mBEEF run on Sr2Ag5Al3 (space group C222), Li replacing Ag (Li_Ag) (site 4 of 4), 1 in 15 (remark: doubtful: it includes the strain energy of another functional's geometry) finished: substitution energy = 0.05 eV
r2SCAN+SOC run on Sc4As3Te (space group Cmmm), Zr replacing Sc (Zr_Sc) (next to 5 As and 1 Te), 1 in 16 (remark: doubtful: it includes the strain energy of another functional's geometry) finished: substitution energy = 0.77 eV
DFT-r2SCAN run on Ti2Pt2Cu2InAl (space group P-4m2), Nb replacing Ti (Nb_Ti) (14-fold site), 1 in 8 finished: substitution energy = 0.82 eV
DFT-HSE06 run on AgC2N2H4S (space group P-1), P replacing N (P_N) (2-fold site), 1 in 12 finished: substitution energy = 1.36 eV
DFT-HSE06 run on chalcopyrite CdSiAs2 (space group I-42d), Se substituting for As, 1 in 16 (remark: doubtful: it includes the strain energy of another functional's geometry) finished: substitution energy = 0.73 eV
r2SCAN+SOC run on Sn5SiGe6 (space group P1), Bi replacing Sn (Bi_Sn) (next to 3 Ge and 1 Sn), 1 in 10 (remark: doubtful: it includes the strain energy of another functional's geometry) finished: substitution energy = 0.85 eV
DFT-r2SCAN run on GeCu2O4 (space group C2/c), F replacing O (F_O), 1 in 16 finished: substitution energy = -0.38 eV
r2SCAN+rVV10 run on Sr2HfTiO6 (space group C2/m), Zr replacing Ti (Zr_Ti), 1 in 4 finished: substitution energy = -0.45 eV
DFT-HSE06 run on TiCoAs (space group Pnma), vanadium replacing Ti, 1 in 8 (remark: doubtful: it includes the strain energy of another functional's geometry) finished: substitution energy = 0.39 eV
DFT-PBEsol run on CuZnGaSe3 (space group Cm), Cd replacing Zn (Cd_Zn), 1 in 6 finished: substitution energy = 0.31 eV
DFT-HSE06 run on Ti3ZnAl (space group C2/c), Hg replacing Al (Hg_Al), 1 in 6 finished: substitution energy = 0.49 eV
DFT-PBEsol run on ZrSnS3Se (space group C2/m), In replacing Sn (In_Sn) (next to 4 S and 2 Se), 1 in 4 finished: substitution energy = 0.38 eV
DFT-HSE06 run on ilmenite-type ZnGeO3, As replacing Ge (As_Ge), 1 in 8 finished: substitution energy = 3.56 eV
DFT-HSE06 run on La2CuGa4Al3 (space group C222), Sn replacing Ga (Sn_Ga) (site 2 of 3), 1 in 12 finished: substitution energy = 0.88 eV
PET-OMAD-S (machine-learned potential) run on ScCuSnSe2Te (space group Cmcm), Tl replacing Sn (Tl_Sn), 1 in 6 finished: substitution energy = -0.13 eV
PET-OMat-S (machine-learned potential) run on GeSb4STe6 (space group P-3m1), Cd substituting for Sb (next to 6 Te), 1 in 16 (remark: doubtful: it includes the strain energy of another functional's geometry) finished: substitution energy = -0.34 eV
MACE-MPA-0 (machine-learned potential) run on Nb3WSi2C6 (space group P3m1), Hf replacing Nb (Hf_Nb) (site 1 of 3), 1 in 9 finished: substitution energy = -0.43 eV
r2SCAN+rVV10+SOC run on W2SeTe3, vanadium replacing W (next to 2 Se and 4 Te) in a sheet, 1 in 12 (remark: doubtful: it includes the strain energy of another functional's geometry) finished: substitution energy = -0.74 eV
DFT-r2SCAN run on Mg3V2O8 (space group Cmce), S replacing O (S_O) (site 1 of 3), 1 in 16 finished: substitution energy = 4.24 eV
SevenNet-l3i5 (machine-learned potential) run on ThTa2O7 (space group C2/m), F substituting for O (site 1 of 7), 1 in 28 finished: substitution energy = -0.10 eV
DFT (LDA) run on InSb (space group P3m1), Si replacing Sb (Si_Sb), 1 in 18 (remark: doubtful: it includes the strain energy of another functional's geometry) finished: substitution energy = 0.95 eV
MACE-MPA-0 (machine-learned potential) run on SrAgO2 (space group P4/mmm), S replacing O (S_O), 1 in 16 finished: substitution energy = 1.43 eV
SevenNet-l3i5 (machine-learned potential) run on FeAl3Si2 (space group Pbcn), Ge substituting for Al (10-fold site), 1 in 12 finished: substitution energy = 0.69 eV
TM run on Pd2B (space group Pnnm), Bi replacing Pd (Bi_Pd), 1 in 16 (remark: doubtful: it includes the strain energy of another functional's geometry) finished: substitution energy = 2.67 eV